We ran ωB97X-D3(BJ) on gaseous S(OEt)2⁻ (doublet, anion of: diethoxosulfur) and found that its Hirshfeld charge on the S atom is -0.16 e, its Hirshfeld charge on each ethoxo ligand is -0.41 e, its Hirshfeld spin population on the S atom is 0.64 and its Hirshfeld spin population on each ethoxo ligand is 0.17.